Relaxed structures from a DFT study of these cases:
- a 2-atom Zn cluster on Ru(0001), with a quarter layer of O in hcp hollows (2×2)
- a single Zn adatom on Ru(0001), with a quarter layer of O in hcp hollows (2×2)
- a 3-atom Zn cluster on Ru(0001), with a quarter layer of O in hcp hollows (2×2)
- a 4-atom Zn cluster on Ru(0001), with a quarter layer of O in hcp hollows (2×2)
- a 5-atom Zn cluster on Ru(0001), with a quarter layer of O in hcp hollows (2×2)
- a 6-atom Zn cluster on Ru(0001), with a quarter layer of O in hcp hollows (2×2)

They can include metastable forms and reference structures, such as a clean host or a free molecule. Learned potentials proposed many of the starting structures, and made any amorphous part.

A slab (O4Ru64Zn4), relaxed in PBEsol with the first 32 atoms held:
72
Lattice="10.788 0 0 -5.394 9.3427 0 0 0 26" pbc="T T F"
Ru -0.004 1.56 2
Ru 2.693 1.56 2
Ru 5.39 1.56 2
Ru 8.087 1.56 2
Ru -1.353 3.896 2
Ru 1.344 3.896 2
Ru 4.041 3.896 2
Ru 6.738 3.896 2
Ru -2.701 6.231 2
Ru -0.004 6.231 2
Ru 2.693 6.231 2
Ru 5.39 6.231 2
Ru -4.05 8.567 2
Ru -1.353 8.567 2
Ru 1.344 8.567 2
Ru 4.041 8.567 2
Ru 1.344 0.781 4.126
Ru 4.041 0.781 4.126
Ru 6.738 0.781 4.126
Ru 9.435 0.781 4.126
Ru -0.004 3.117 4.126
Ru 2.693 3.117 4.126
Ru 5.39 3.117 4.126
Ru 8.087 3.117 4.126
Ru -1.353 5.453 4.126
Ru 1.344 5.453 4.126
Ru 4.041 5.453 4.126
Ru 6.738 5.453 4.126
Ru -2.701 7.788 4.126
Ru -0.004 7.788 4.126
Ru 2.693 7.788 4.126
Ru 5.39 7.788 4.126
Ru 2.687 1.534 6.245
Ru -0.001 1.556 6.227
Ru 5.389 1.559 6.225
Ru -1.329 3.903 6.244
Ru 4.06 3.913 6.245
Ru 6.718 3.906 6.239
Ru -2.699 6.23 6.22
Ru -0.001 6.203 6.247
Ru 2.691 6.236 6.217
Ru -4.028 8.582 6.241
Ru -1.371 8.579 6.241
Ru 4.017 8.577 6.247
Ru 8.088 1.535 6.252
Ru 1.326 3.904 6.252
Ru 5.387 6.203 6.262
Ru 1.372 8.58 6.272
Ru 2.698 3.114 8.248
Ru 8.087 3.118 8.245
Ru 3.978 0.778 8.345
Ru 0 3.203 8.347
Ru 5.387 3.202 8.343
Ru -1.267 5.39 8.335
Ru 1.269 5.41 8.346
Ru 6.692 5.384 8.349
Ru -2.69 7.818 8.349
Ru -0.018 7.777 8.295
Ru 5.387 7.819 8.303
Ru 9.367 0.749 8.355
Ru 1.406 0.777 8.371
Ru 6.811 0.78 8.37
Ru 4.08 5.399 8.377
Ru 2.719 7.85 8.399
O -0.037 1.603 9.511
O 5.383 1.635 9.519
O -2.658 6.094 9.518
O 2.653 6.17 9.551
Zn 5.322 6.454 10.403
Zn 1.149 8.458 10.404
Zn -1.381 8.384 10.493
Zn -3.981 8.482 10.47

A slab (O4Ru64Zn4), relaxed in RPBE with the first 32 atoms held:
72
Lattice="10.788 0 0 -5.394 9.3427 0 0 0 26" pbc="T T F"
Ru -0.004 1.56 2
Ru 2.693 1.56 2
Ru 5.39 1.56 2
Ru 8.087 1.56 2
Ru -1.353 3.896 2
Ru 1.344 3.896 2
Ru 4.041 3.896 2
Ru 6.738 3.896 2
Ru -2.701 6.231 2
Ru -0.004 6.231 2
Ru 2.693 6.231 2
Ru 5.39 6.231 2
Ru -4.05 8.567 2
Ru -1.353 8.567 2
Ru 1.344 8.567 2
Ru 4.041 8.567 2
Ru 1.344 0.781 4.126
Ru 4.041 0.781 4.126
Ru 6.738 0.781 4.126
Ru 9.435 0.781 4.126
Ru -0.004 3.117 4.126
Ru 2.693 3.117 4.126
Ru 5.39 3.117 4.126
Ru 8.087 3.117 4.126
Ru -1.353 5.453 4.126
Ru 1.344 5.453 4.126
Ru 4.041 5.453 4.126
Ru 6.738 5.453 4.126
Ru -2.701 7.788 4.126
Ru -0.004 7.788 4.126
Ru 2.693 7.788 4.126
Ru 5.39 7.788 4.126
Ru 2.695 1.536 6.315
Ru 8.084 1.536 6.324
Ru -0.007 1.559 6.254
Ru 5.387 1.558 6.272
Ru -1.334 3.903 6.306
Ru 1.324 3.905 6.309
Ru 4.062 3.907 6.315
Ru 6.716 3.906 6.32
Ru -2.704 6.228 6.265
Ru -0.002 6.208 6.303
Ru 2.693 6.228 6.26
Ru 5.39 6.209 6.315
Ru -4.028 8.581 6.318
Ru -1.372 8.58 6.311
Ru 1.361 8.577 6.312
Ru 4.022 8.578 6.323
Ru -0.007 7.785 8.348
Ru 2.692 3.117 8.353
Ru 8.084 3.118 8.354
Ru -1.282 5.406 8.447
Ru 5.381 7.784 8.417
Ru 3.967 0.738 8.467
Ru 6.804 0.737 8.469
Ru 9.354 0.749 8.476
Ru 1.392 0.785 8.478
Ru -0.006 3.202 8.455
Ru 5.384 3.2 8.466
Ru 1.27 5.408 8.456
Ru 4.098 5.407 8.47
Ru 6.682 5.406 8.476
Ru -2.671 7.809 8.472
Ru 2.671 7.857 8.475
O 5.383 1.564 9.649
O -0.052 1.637 9.682
O -2.639 6.113 9.779
O 2.635 6.183 9.753
Zn -4.074 8.604 10.597
Zn 4.273 7.331 10.705
Zn -3.067 6.599 11.863
Zn 5.204 6.147 12.757

A slab (O4Ru64Zn4), relaxed in PBEsol with the first 32 atoms held:
72
Lattice="10.788 0 0 -5.394 9.3427 0 0 0 26" pbc="T T F"
Ru -0.004 1.56 2
Ru 2.693 1.56 2
Ru 5.39 1.56 2
Ru 8.087 1.56 2
Ru -1.353 3.896 2
Ru 1.344 3.896 2
Ru 4.041 3.896 2
Ru 6.738 3.896 2
Ru -2.701 6.231 2
Ru -0.004 6.231 2
Ru 2.693 6.231 2
Ru 5.39 6.231 2
Ru -4.05 8.567 2
Ru -1.353 8.567 2
Ru 1.344 8.567 2
Ru 4.041 8.567 2
Ru 1.344 0.781 4.126
Ru 4.041 0.781 4.126
Ru 6.738 0.781 4.126
Ru 9.435 0.781 4.126
Ru -0.004 3.117 4.126
Ru 2.693 3.117 4.126
Ru 5.39 3.117 4.126
Ru 8.087 3.117 4.126
Ru -1.353 5.453 4.126
Ru 1.344 5.453 4.126
Ru 4.041 5.453 4.126
Ru 6.738 5.453 4.126
Ru -2.701 7.788 4.126
Ru -0.004 7.788 4.126
Ru 2.693 7.788 4.126
Ru 5.39 7.788 4.126
Ru -0.008 1.559 6.207
Ru 5.389 1.559 6.225
Ru -1.33 3.902 6.245
Ru 1.324 3.905 6.249
Ru -2.704 6.23 6.219
Ru 0.001 6.207 6.244
Ru 2.694 6.228 6.213
Ru 1.359 8.58 6.249
Ru 2.698 1.534 6.253
Ru 8.084 1.535 6.263
Ru 4.064 3.908 6.254
Ru 6.714 3.908 6.26
Ru 5.392 6.204 6.251
Ru -4.023 8.58 6.256
Ru -1.376 8.579 6.255
Ru 4.015 8.58 6.255
Ru -0.009 7.783 8.249
Ru 2.695 3.118 8.252
Ru 8.086 3.12 8.253
Ru -0.004 3.208 8.342
Ru -1.262 5.395 8.329
Ru 1.27 5.407 8.343
Ru 5.372 7.778 8.298
Ru 3.959 0.733 8.355
Ru 6.809 0.735 8.354
Ru 9.351 0.745 8.363
Ru 1.397 0.79 8.355
Ru 5.384 3.208 8.354
Ru 4.104 5.406 8.36
Ru 6.676 5.4 8.366
Ru -2.67 7.824 8.379
Ru 2.664 7.862 8.355
O -0.047 1.63 9.508
O 5.381 1.565 9.466
O -2.62 6.092 9.607
O 2.637 6.189 9.591
Zn -4.202 8.615 10.384
Zn 4.178 7.3 10.482
Zn -3.035 6.723 11.44
Zn 5.449 6.487 12.331

A slab (O4Ru64Zn5), relaxed in r2SCAN+rVV10 with the first 32 atoms held:
73
Lattice="10.788 0 0 -5.394 9.3427 0 0 0 26" pbc="T T F"
Ru -0.004 1.56 2
Ru 2.693 1.56 2
Ru 5.39 1.56 2
Ru 8.087 1.56 2
Ru -1.353 3.896 2
Ru 1.344 3.896 2
Ru 4.041 3.896 2
Ru 6.738 3.896 2
Ru -2.701 6.231 2
Ru -0.004 6.231 2
Ru 2.693 6.231 2
Ru 5.39 6.231 2
Ru -4.05 8.567 2
Ru -1.353 8.567 2
Ru 1.344 8.567 2
Ru 4.041 8.567 2
Ru 1.344 0.781 4.126
Ru 4.041 0.781 4.126
Ru 6.738 0.781 4.126
Ru 9.435 0.781 4.126
Ru -0.004 3.117 4.126
Ru 2.693 3.117 4.126
Ru 5.39 3.117 4.126
Ru 8.087 3.117 4.126
Ru -1.353 5.453 4.126
Ru 1.344 5.453 4.126
Ru 4.041 5.453 4.126
Ru 6.738 5.453 4.126
Ru -2.701 7.788 4.126
Ru -0.004 7.788 4.126
Ru 2.693 7.788 4.126
Ru 5.39 7.788 4.126
Ru -0.007 1.558 6.211
Ru 5.392 1.56 6.223
Ru -2.705 6.233 6.212
Ru 2.696 6.231 6.215
Ru -4.033 8.579 6.249
Ru 2.695 1.534 6.272
Ru 8.086 1.536 6.259
Ru -1.33 3.901 6.251
Ru 1.324 3.903 6.252
Ru 4.069 3.901 6.259
Ru 6.712 3.905 6.279
Ru 0.001 6.216 6.271
Ru 5.39 6.205 6.25
Ru -1.366 8.581 6.257
Ru 1.358 8.571 6.264
Ru 4.021 8.575 6.255
Ru 2.693 3.146 8.319
Ru 8.114 3.104 8.317
Ru -1.343 5.446 8.344
Ru -0.01 7.787 8.313
Ru 5.39 7.785 8.255
Ru 1.391 0.718 8.363
Ru 3.989 0.716 8.401
Ru 6.823 0.729 8.367
Ru 9.35 0.724 8.35
Ru -0.011 3.158 8.366
Ru 5.366 3.184 8.407
Ru 1.338 5.441 8.372
Ru 4.124 5.416 8.352
Ru 6.657 5.444 8.366
Ru -2.702 7.88 8.357
Ru 2.694 7.884 8.363
O -0.049 1.447 9.535
O 2.812 6.29 9.534
O 5.423 1.504 9.551
O -2.787 6.321 9.551
Zn 2.699 1.802 10.426
Zn 6.948 3.782 10.425
Zn -1.314 3.863 10.527
Zn 1.321 3.912 10.521
Zn -0.007 6.147 10.463

A slab (O4Ru64Zn5), relaxed in r2SCAN+rVV10 with the first 32 atoms held:
73
Lattice="10.788 0 0 -5.394 9.3427 0 0 0 26" pbc="T T F"
Ru -0.004 1.56 2
Ru 2.693 1.56 2
Ru 5.39 1.56 2
Ru 8.087 1.56 2
Ru -1.353 3.896 2
Ru 1.344 3.896 2
Ru 4.041 3.896 2
Ru 6.738 3.896 2
Ru -2.701 6.231 2
Ru -0.004 6.231 2
Ru 2.693 6.231 2
Ru 5.39 6.231 2
Ru -4.05 8.567 2
Ru -1.353 8.567 2
Ru 1.344 8.567 2
Ru 4.041 8.567 2
Ru 1.344 0.781 4.126
Ru 4.041 0.781 4.126
Ru 6.738 0.781 4.126
Ru 9.435 0.781 4.126
Ru -0.004 3.117 4.126
Ru 2.693 3.117 4.126
Ru 5.39 3.117 4.126
Ru 8.087 3.117 4.126
Ru -1.353 5.453 4.126
Ru 1.344 5.453 4.126
Ru 4.041 5.453 4.126
Ru 6.738 5.453 4.126
Ru -2.701 7.788 4.126
Ru -0.004 7.788 4.126
Ru 2.693 7.788 4.126
Ru 5.39 7.788 4.126
Ru -0.006 1.563 6.216
Ru 5.391 1.56 6.227
Ru -1.326 3.912 6.246
Ru 6.711 3.909 6.247
Ru -2.706 6.233 6.217
Ru 2.693 6.224 6.215
Ru -1.38 8.577 6.244
Ru 2.691 1.54 6.261
Ru 8.085 1.528 6.279
Ru 1.332 3.905 6.262
Ru 4.06 3.906 6.264
Ru -0.005 6.21 6.253
Ru 5.39 6.207 6.26
Ru -4.024 8.58 6.274
Ru 1.369 8.58 6.273
Ru 4.014 8.582 6.266
Ru 2.697 3.117 8.267
Ru 8.092 3.146 8.256
Ru -0.02 7.782 8.281
Ru 5.381 7.769 8.313
Ru 3.966 0.735 8.357
Ru 1.42 0.774 8.37
Ru 6.789 0.752 8.404
Ru 9.375 0.761 8.4
Ru -0.013 3.212 8.361
Ru 5.395 3.207 8.365
Ru -1.267 5.401 8.366
Ru 1.259 5.406 8.364
Ru 4.127 5.393 8.356
Ru 6.654 5.399 8.367
Ru 2.697 7.823 8.378
Ru -2.674 7.86 8.4
O 0.039 1.627 9.545
O 5.332 1.585 9.523
O 2.703 6.109 9.544
O -2.681 6.18 9.51
Zn -4.195 8.445 10.418
Zn 8.187 2.239 10.534
Zn 1.133 8.028 10.494
Zn 4.082 8.281 10.513
Zn 7.849 0.258 11.844

A slab (O4Ru64Zn5), relaxed in r2SCAN+rVV10 with the first 32 atoms held:
73
Lattice="10.788 0 0 -5.394 9.3427 0 0 0 26" pbc="T T F"
Ru -0.004 1.56 2
Ru 2.693 1.56 2
Ru 5.39 1.56 2
Ru 8.087 1.56 2
Ru -1.353 3.896 2
Ru 1.344 3.896 2
Ru 4.041 3.896 2
Ru 6.738 3.896 2
Ru -2.701 6.231 2
Ru -0.004 6.231 2
Ru 2.693 6.231 2
Ru 5.39 6.231 2
Ru -4.05 8.567 2
Ru -1.353 8.567 2
Ru 1.344 8.567 2
Ru 4.041 8.567 2
Ru 1.344 0.781 4.126
Ru 4.041 0.781 4.126
Ru 6.738 0.781 4.126
Ru 9.435 0.781 4.126
Ru -0.004 3.117 4.126
Ru 2.693 3.117 4.126
Ru 5.39 3.117 4.126
Ru 8.087 3.117 4.126
Ru -1.353 5.453 4.126
Ru 1.344 5.453 4.126
Ru 4.041 5.453 4.126
Ru 6.738 5.453 4.126
Ru -2.701 7.788 4.126
Ru -0.004 7.788 4.126
Ru 2.693 7.788 4.126
Ru 5.39 7.788 4.126
Ru 2.708 1.547 6.244
Ru 0.003 1.558 6.228
Ru 5.388 1.555 6.231
Ru 8.063 1.554 6.245
Ru -1.349 3.918 6.229
Ru 1.348 3.915 6.247
Ru -2.704 6.225 6.208
Ru 2.693 6.23 6.217
Ru 4.021 8.555 6.243
Ru 4.048 3.899 6.292
Ru 6.718 3.905 6.272
Ru 0 6.207 6.258
Ru 5.387 6.216 6.281
Ru -4.03 8.558 6.251
Ru -1.37 8.584 6.255
Ru 1.364 8.572 6.272
Ru 1.383 0.803 8.322
Ru 9.398 0.775 8.264
Ru -0.01 3.1 8.306
Ru 2.659 3.094 8.289
Ru 8.103 3.111 8.285
Ru 0.003 7.789 8.273
Ru 5.375 7.798 8.336
Ru 3.96 0.716 8.36
Ru 6.793 0.733 8.399
Ru 5.388 3.205 8.382
Ru -1.31 5.444 8.37
Ru 1.281 5.444 8.378
Ru 4.116 5.407 8.385
Ru 6.657 5.402 8.385
Ru -2.654 7.801 8.354
Ru 2.679 7.853 8.407
O 5.319 1.549 9.51
O -2.731 6.18 9.567
O 2.704 6.191 9.552
Zn -3.984 8.637 10.345
Zn 8.287 1.871 10.438
Zn -0.042 4.394 10.393
Zn 0.234 1.726 10.476
Zn 4.235 8.649 10.478
O 9.533 0.931 11.512

A slab (O4Ru64Zn5), relaxed in RPBE with the first 32 atoms held:
73
Lattice="10.788 0 0 -5.394 9.3427 0 0 0 26" pbc="T T F"
Ru -0.004 1.56 2
Ru 2.693 1.56 2
Ru 5.39 1.56 2
Ru 8.087 1.56 2
Ru -1.353 3.896 2
Ru 1.344 3.896 2
Ru 4.041 3.896 2
Ru 6.738 3.896 2
Ru -2.701 6.231 2
Ru -0.004 6.231 2
Ru 2.693 6.231 2
Ru 5.39 6.231 2
Ru -4.05 8.567 2
Ru -1.353 8.567 2
Ru 1.344 8.567 2
Ru 4.041 8.567 2
Ru 1.344 0.781 4.126
Ru 4.041 0.781 4.126
Ru 6.738 0.781 4.126
Ru 9.435 0.781 4.126
Ru -0.004 3.117 4.126
Ru 2.693 3.117 4.126
Ru 5.39 3.117 4.126
Ru 8.087 3.117 4.126
Ru -1.353 5.453 4.126
Ru 1.344 5.453 4.126
Ru 4.041 5.453 4.126
Ru 6.738 5.453 4.126
Ru -2.701 7.788 4.126
Ru -0.004 7.788 4.126
Ru 2.693 7.788 4.126
Ru 5.39 7.788 4.126
Ru 2.695 1.54 6.322
Ru 8.087 1.546 6.31
Ru -0.006 1.561 6.255
Ru 5.392 1.56 6.26
Ru -1.336 3.9 6.313
Ru 1.329 3.901 6.315
Ru 4.059 3.897 6.314
Ru 6.717 3.902 6.33
Ru -2.702 6.232 6.256
Ru 0.001 6.218 6.326
Ru 2.694 6.229 6.258
Ru 5.389 6.21 6.301
Ru -4.037 8.577 6.299
Ru -1.362 8.578 6.306
Ru 1.356 8.57 6.312
Ru 4.025 8.574 6.303
Ru 5.389 7.787 8.341
Ru 9.362 0.731 8.441
Ru 2.691 3.131 8.422
Ru 8.102 3.113 8.42
Ru 4.117 5.422 8.444
Ru -0.007 7.789 8.401
Ru -2.705 7.867 8.445
Ru 1.386 0.726 8.455
Ru 4 0.724 8.49
Ru 6.817 0.735 8.455
Ru -0.01 3.154 8.482
Ru 5.369 3.17 8.5
Ru -1.343 5.448 8.451
Ru 1.341 5.442 8.483
Ru 6.672 5.45 8.457
Ru 2.699 7.874 8.454
O -0.051 1.432 9.687
O 5.436 1.486 9.705
O -2.79 6.332 9.705
O 2.826 6.303 9.687
Zn 2.753 1.769 10.631
Zn 6.88 3.771 10.628
Zn -1.331 3.863 10.744
Zn 1.344 3.924 10.733
Zn 0.001 6.257 10.662

A slab (O4Ru64Zn5), relaxed in PBEsol with the first 32 atoms held:
73
Lattice="10.788 0 0 -5.394 9.3427 0 0 0 26" pbc="T T F"
Ru -0.004 1.56 2
Ru 2.693 1.56 2
Ru 5.39 1.56 2
Ru 8.087 1.56 2
Ru -1.353 3.896 2
Ru 1.344 3.896 2
Ru 4.041 3.896 2
Ru 6.738 3.896 2
Ru -2.701 6.231 2
Ru -0.004 6.231 2
Ru 2.693 6.231 2
Ru 5.39 6.231 2
Ru -4.05 8.567 2
Ru -1.353 8.567 2
Ru 1.344 8.567 2
Ru 4.041 8.567 2
Ru 1.344 0.781 4.126
Ru 4.041 0.781 4.126
Ru 6.738 0.781 4.126
Ru 9.435 0.781 4.126
Ru -0.004 3.117 4.126
Ru 2.693 3.117 4.126
Ru 5.39 3.117 4.126
Ru 8.087 3.117 4.126
Ru -1.353 5.453 4.126
Ru 1.344 5.453 4.126
Ru 4.041 5.453 4.126
Ru 6.738 5.453 4.126
Ru -2.701 7.788 4.126
Ru -0.004 7.788 4.126
Ru 2.693 7.788 4.126
Ru 5.39 7.788 4.126
Ru -0.007 1.558 6.205
Ru 5.392 1.561 6.217
Ru -1.333 3.902 6.246
Ru 1.326 3.903 6.248
Ru -2.704 6.234 6.206
Ru 2.696 6.231 6.21
Ru 5.389 6.207 6.243
Ru -4.035 8.578 6.242
Ru 4.023 8.574 6.246
Ru 2.695 1.536 6.264
Ru 8.086 1.538 6.25
Ru 4.066 3.901 6.254
Ru 6.714 3.904 6.27
Ru 0.001 6.218 6.265
Ru -1.365 8.58 6.251
Ru 1.356 8.57 6.256
Ru 5.39 7.786 8.245
Ru 1.384 0.72 8.347
Ru 6.819 0.73 8.35
Ru 9.354 0.725 8.335
Ru 2.696 3.144 8.312
Ru 8.112 3.101 8.309
Ru -1.347 5.45 8.335
Ru 4.121 5.419 8.339
Ru -0.009 7.789 8.303
Ru -2.703 7.876 8.341
Ru 2.696 7.881 8.345
Ru 3.994 0.72 8.383
Ru -0.012 3.15 8.351
Ru 5.368 3.18 8.391
Ru 1.343 5.443 8.363
Ru 6.663 5.451 8.351
O -0.052 1.445 9.517
O 5.426 1.503 9.528
O -2.787 6.327 9.534
O 2.813 6.298 9.514
Zn 2.68 1.776 10.404
Zn 6.938 3.808 10.403
Zn -0.005 6.152 10.443
Zn -1.318 3.87 10.499
Zn 1.315 3.904 10.495

A slab (O4Ru64Zn5), relaxed in RPBE with the first 32 atoms held:
73
Lattice="10.788 0 0 -5.394 9.3427 0 0 0 26" pbc="T T F"
Ru -0.004 1.56 2
Ru 2.693 1.56 2
Ru 5.39 1.56 2
Ru 8.087 1.56 2
Ru -1.353 3.896 2
Ru 1.344 3.896 2
Ru 4.041 3.896 2
Ru 6.738 3.896 2
Ru -2.701 6.231 2
Ru -0.004 6.231 2
Ru 2.693 6.231 2
Ru 5.39 6.231 2
Ru -4.05 8.567 2
Ru -1.353 8.567 2
Ru 1.344 8.567 2
Ru 4.041 8.567 2
Ru 1.344 0.781 4.126
Ru 4.041 0.781 4.126
Ru 6.738 0.781 4.126
Ru 9.435 0.781 4.126
Ru -0.004 3.117 4.126
Ru 2.693 3.117 4.126
Ru 5.39 3.117 4.126
Ru 8.087 3.117 4.126
Ru -1.353 5.453 4.126
Ru 1.344 5.453 4.126
Ru 4.041 5.453 4.126
Ru 6.738 5.453 4.126
Ru -2.701 7.788 4.126
Ru -0.004 7.788 4.126
Ru 2.693 7.788 4.126
Ru 5.39 7.788 4.126
Ru 2.691 1.542 6.3
Ru 8.092 1.542 6.314
Ru -0.006 1.561 6.255
Ru 5.389 1.56 6.256
Ru -1.341 3.903 6.313
Ru 1.33 3.907 6.305
Ru 4.059 3.908 6.301
Ru 6.723 3.911 6.331
Ru -2.7 6.229 6.26
Ru -0.003 6.219 6.31
Ru 2.695 6.231 6.258
Ru 5.398 6.215 6.316
Ru -4.032 8.574 6.326
Ru -1.368 8.569 6.305
Ru 1.359 8.57 6.323
Ru 4.03 8.578 6.316
Ru 2.694 3.118 8.343
Ru 3.971 0.744 8.448
Ru 6.746 0.774 8.447
Ru 8.102 3.103 8.42
Ru 0.003 3.21 8.444
Ru 4.107 5.402 8.447
Ru -0.005 7.79 8.399
Ru 5.372 7.779 8.423
Ru 1.414 0.774 8.457
Ru 9.403 0.77 8.483
Ru 5.359 3.179 8.456
Ru -1.273 5.409 8.457
Ru 1.274 5.407 8.455
Ru 6.679 5.441 8.506
Ru 2.7 7.798 8.477
Ru -2.675 7.855 8.496
O 5.265 1.588 9.702
O 0.08 1.664 9.686
O 2.702 6.088 9.689
O -2.622 6.229 9.703
Zn 6.927 3.816 10.627
Zn -4.23 8.427 10.632
Zn 8.111 1.541 10.744
Zn 1.294 8.526 10.656
Zn 3.994 8.556 10.737

A slab (O4Ru64Zn5), relaxed in PBEsol with the first 32 atoms held:
73
Lattice="10.788 0 0 -5.394 9.3427 0 0 0 26" pbc="T T F"
Ru -0.004 1.56 2
Ru 2.693 1.56 2
Ru 5.39 1.56 2
Ru 8.087 1.56 2
Ru -1.353 3.896 2
Ru 1.344 3.896 2
Ru 4.041 3.896 2
Ru 6.738 3.896 2
Ru -2.701 6.231 2
Ru -0.004 6.231 2
Ru 2.693 6.231 2
Ru 5.39 6.231 2
Ru -4.05 8.567 2
Ru -1.353 8.567 2
Ru 1.344 8.567 2
Ru 4.041 8.567 2
Ru 1.344 0.781 4.126
Ru 4.041 0.781 4.126
Ru 6.738 0.781 4.126
Ru 9.435 0.781 4.126
Ru -0.004 3.117 4.126
Ru 2.693 3.117 4.126
Ru 5.39 3.117 4.126
Ru 8.087 3.117 4.126
Ru -1.353 5.453 4.126
Ru 1.344 5.453 4.126
Ru 4.041 5.453 4.126
Ru 6.738 5.453 4.126
Ru -2.701 7.788 4.126
Ru -0.004 7.788 4.126
Ru 2.693 7.788 4.126
Ru 5.39 7.788 4.126
Ru -0.002 1.56 6.209
Ru 5.392 1.559 6.216
Ru -1.328 3.908 6.236
Ru 6.716 3.906 6.243
Ru -2.701 6.23 6.212
Ru -0.001 6.212 6.245
Ru 2.697 6.222 6.211
Ru -1.373 8.573 6.243
Ru 2.694 1.54 6.252
Ru 8.087 1.53 6.276
Ru 1.333 3.904 6.253
Ru 4.059 3.903 6.254
Ru 5.394 6.209 6.252
Ru -4.026 8.575 6.263
Ru 1.368 8.576 6.271
Ru 4.019 8.58 6.262
Ru 3.972 0.738 8.34
Ru 2.697 3.116 8.255
Ru 8.092 3.147 8.257
Ru -0.009 3.206 8.339
Ru 5.394 3.202 8.346
Ru -1.264 5.4 8.347
Ru 1.267 5.407 8.343
Ru 4.127 5.393 8.339
Ru -0.023 7.777 8.281
Ru 5.386 7.764 8.303
Ru 1.419 0.774 8.352
Ru 6.77 0.764 8.393
Ru 9.395 0.769 8.389
Ru 6.663 5.402 8.35
Ru 2.701 7.802 8.375
Ru -2.672 7.851 8.382
O 0.059 1.639 9.525
O 5.303 1.605 9.513
O 2.705 6.089 9.516
O -2.671 6.174 9.488
Zn 1.195 8.316 10.439
Zn -4.185 8.467 10.396
Zn 8.073 2.043 10.467
Zn 4.089 8.352 10.481
Zn 7.998 0.217 12.053

A slab (O4Ru64Zn6), relaxed in r2SCAN+rVV10 with the first 32 atoms held:
74
Lattice="10.788 0 0 -5.394 9.3427 0 0 0 26" pbc="T T F"
Ru -0.004 1.56 2
Ru 2.693 1.56 2
Ru 5.39 1.56 2
Ru 8.087 1.56 2
Ru -1.353 3.896 2
Ru 1.344 3.896 2
Ru 4.041 3.896 2
Ru 6.738 3.896 2
Ru -2.701 6.231 2
Ru -0.004 6.231 2
Ru 2.693 6.231 2
Ru 5.39 6.231 2
Ru -4.05 8.567 2
Ru -1.353 8.567 2
Ru 1.344 8.567 2
Ru 4.041 8.567 2
Ru 1.344 0.781 4.126
Ru 4.041 0.781 4.126
Ru 6.738 0.781 4.126
Ru 9.435 0.781 4.126
Ru -0.004 3.117 4.126
Ru 2.693 3.117 4.126
Ru 5.39 3.117 4.126
Ru 8.087 3.117 4.126
Ru -1.353 5.453 4.126
Ru 1.344 5.453 4.126
Ru 4.041 5.453 4.126
Ru 6.738 5.453 4.126
Ru -2.701 7.788 4.126
Ru -0.004 7.788 4.126
Ru 2.693 7.788 4.126
Ru 5.39 7.788 4.126
Ru 2.693 1.537 6.247
Ru -0.006 1.56 6.216
Ru 5.387 1.563 6.216
Ru 1.321 3.905 6.246
Ru 4.058 3.912 6.247
Ru -2.704 6.233 6.226
Ru 2.688 6.232 6.216
Ru 8.085 1.536 6.25
Ru -1.332 3.911 6.275
Ru 6.716 3.916 6.254
Ru -0.012 6.205 6.255
Ru 5.389 6.206 6.275
Ru -4.025 8.576 6.255
Ru -1.378 8.579 6.274
Ru 1.364 8.582 6.25
Ru 4.017 8.58 6.25
Ru 1.426 0.744 8.349
Ru 2.691 3.118 8.25
Ru 8.057 3.102 8.313
Ru 5.378 3.212 8.35
Ru 1.266 5.399 8.35
Ru 0.022 7.772 8.314
Ru 5.388 7.822 8.314
Ru 3.959 0.777 8.368
Ru 6.758 0.777 8.362
Ru 9.416 0.765 8.362
Ru 0.03 3.19 8.368
Ru -1.279 5.438 8.399
Ru 4.082 5.388 8.368
Ru 6.684 5.395 8.4
Ru 2.684 7.814 8.362
Ru -2.728 7.864 8.399
O 0.117 1.578 9.548
O 5.311 1.66 9.548
O 2.643 6.117 9.548
O -2.703 6.232 9.586
Zn -1.566 3.761 10.425
Zn 5.38 6.483 10.425
Zn -1.133 8.45 10.425
Zn 8.065 1.514 10.515
Zn 1.391 8.575 10.515
Zn 4.008 8.607 10.516

A slab (O4Ru64Zn6), relaxed in r2SCAN+rVV10 with the first 32 atoms held:
74
Lattice="10.788 0 0 -5.394 9.3427 0 0 0 26" pbc="T T F"
Ru -0.004 1.56 2
Ru 2.693 1.56 2
Ru 5.39 1.56 2
Ru 8.087 1.56 2
Ru -1.353 3.896 2
Ru 1.344 3.896 2
Ru 4.041 3.896 2
Ru 6.738 3.896 2
Ru -2.701 6.231 2
Ru -0.004 6.231 2
Ru 2.693 6.231 2
Ru 5.39 6.231 2
Ru -4.05 8.567 2
Ru -1.353 8.567 2
Ru 1.344 8.567 2
Ru 4.041 8.567 2
Ru 1.344 0.781 4.126
Ru 4.041 0.781 4.126
Ru 6.738 0.781 4.126
Ru 9.435 0.781 4.126
Ru -0.004 3.117 4.126
Ru 2.693 3.117 4.126
Ru 5.39 3.117 4.126
Ru 8.087 3.117 4.126
Ru -1.353 5.453 4.126
Ru 1.344 5.453 4.126
Ru 4.041 5.453 4.126
Ru 6.738 5.453 4.126
Ru -2.701 7.788 4.126
Ru -0.004 7.788 4.126
Ru 2.693 7.788 4.126
Ru 5.39 7.788 4.126
Ru 2.715 1.548 6.244
Ru 8.071 1.542 6.232
Ru -0.008 1.558 6.213
Ru 5.383 1.564 6.227
Ru -1.35 3.92 6.25
Ru 1.333 3.924 6.247
Ru -2.705 6.237 6.232
Ru 2.692 6.23 6.217
Ru -4.024 8.558 6.247
Ru 4.059 3.907 6.271
Ru 6.718 3.908 6.266
Ru -0.002 6.213 6.26
Ru 5.389 6.218 6.274
Ru -1.374 8.577 6.254
Ru 1.361 8.572 6.257
Ru 4.014 8.567 6.26
Ru 1.398 0.751 8.299
Ru 9.313 0.757 8.326
Ru 2.705 3.13 8.338
Ru 8.087 3.116 8.292
Ru -0.015 3.198 8.306
Ru -0.01 7.789 8.268
Ru 5.403 7.785 8.329
Ru 4.006 0.738 8.377
Ru 6.798 0.741 8.354
Ru 5.394 3.215 8.383
Ru -1.29 5.429 8.378
Ru 1.278 5.435 8.394
Ru 4.117 5.413 8.379
Ru 6.659 5.403 8.382
Ru -2.681 7.853 8.401
Ru 2.672 7.856 8.396
O -0.053 1.55 9.453
O 5.445 1.563 9.535
O -2.693 6.211 9.549
O 2.692 6.232 9.563
Zn 2.664 1.593 10.461
Zn 1.32 3.762 10.485
Zn 4.175 8.604 10.47
Zn -4.106 8.691 10.511
Zn -1.424 3.388 10.553
Zn 0.247 1.561 11.565
